DFT results

r2SCAN predicts that a peroxide center from intrinsic hole trapping (q = +2) in low-density amorphous InGaZnO4 at 4.75 g/cc (within a few Å of an O site at E_V, initially d(O–Zn) = 1.92, 1.94 Å and d(O–In) = 2.12 Å, E_F = E_C, vs. defect-free film) (remark: a learned potential made the glass; not checked against measurements, and a related check on crystals missed; one site in one model; includes a lasting rearrangement of the glass; the holes would rather be in the valence band) has a ΔE_f (charge +2) of 3.24 eV.